First-principles data

Q: What does rev-vdW-DF2//r2SCAN+rVV10 give for the removal of one surface atom as InCl3(g) on OH-terminated a-InGaZnO4 (rearranged) after substitution of Cl for 5.2 OH per nm² (A = 1.16 nm² per surface cell) (remark: not checked against measurements; a rebuilt layer, which a real surface needn't reach; an upper bound; one patch of a glass that a learned potential made)?
A: The energy of removal at the most favourable site found, using surface ligands where any are needed is 5.25 eV.